rhombohedral KLuS<sub>2</sub>(10-14) grown on orthorhombic PbO(100)
functional: r2SCAN+rVV10
work of separation: 0.32 J/m²
smallest cross-interface atomic separation: 3.42 Å
interfacial dipole shift: -0.10 eV

trigonal Ge<sub>2</sub>Sb<sub>2</sub>Te<sub>5</sub>(0001) grown on orthorhombic Ag<sub>2</sub>O<sub>3</sub>(110)
functional: r2SCAN+rVV10
work of separation: 1.98 J/m²
smallest cross-interface atomic separation: 1.85 Å
interfacial dipole shift: -1.97 eV

cubic CsPbBr<sub>3</sub>(100) contacted by hexagonal LaZn<sub>5</sub>(10-10)
functional: r2SCAN+rVV10 with HSE06 band edges
remark: this method failed a lab check: a barrier's change between two metals on one substrate
Φ<sub>Bp</sub>: 0.78 eV

cubic Cu(100) grown on orthorhombic Sr<sub>3</sub>Sn<sub>2</sub>O<sub>7</sub>(100)
functional: r2SCAN+rVV10
smallest cross-interface atomic separation: 2.09 Å
interfacial dipole shift: 2.79 eV